monoclinic NbTi₃O₈ [No. 10], +1% biaxial strain in the (010) plane | GFN1-xTB (tight binding) | density of states within about 0.4 eV of the Fermi level 0.318 states/eV per atom | energy relative to the unstrained cell 1.167 meV/atom | mean in-plane stress, positive in tension 2.116 GPa
δ-MoN [No. 186], +1% uniaxial strain along [0001], other dimensions held | DFT-PBE | density of states within about 0.4 eV of the Fermi level 0.418 states/eV per atom | energy relative to the unstrained cell 2.075 meV/atom | uniaxial stress, positive in tension 7.145 GPa
monoclinic W₄Mo₂Ir₃Ag₃ [No. 6], -3% biaxial strain in the (001) plane | DFT (LDA) | density of states within about 0.4 eV of the Fermi level 0.640 states/eV per atom
cubic RhCo [No. 227] | DFT-r2SCAN | density of states within about 0.4 eV of the Fermi level 1.012 states/eV per atom | spin polarisation near the Fermi level -53.28 % | largest spin moment on one atom 2.034 μB
Co3S4 [Fd-3m], -1.5% uniaxial strain along [001] | DFT-PBEsol | density of states within about 0.4 eV of the Fermi level 0.591 states/eV per atom | energy relative to the unstrained cell 1.236 meV/atom | uniaxial stress, positive in tension -2.069 GPa
orthorhombic Hf₂NbSiO₈ [No. 35], on the lattice of Hf2TiSiO8 | DFT-r2SCAN (remark: doubtful) | density of states within about 0.4 eV of the Fermi level 0.234 states/eV per atom
hexagonal NbWMo₂Se₈ [No. 187], +1.5% uniaxial strain along [1-100] | TPSS | density of states within about 0.4 eV of the Fermi level 0.228 states/eV per atom
monoclinic Ir₂CoNi₅Si₈ [No. 6] | DFT (LDA) | density of states within about 0.4 eV of the Fermi level 0.327 states/eV per atom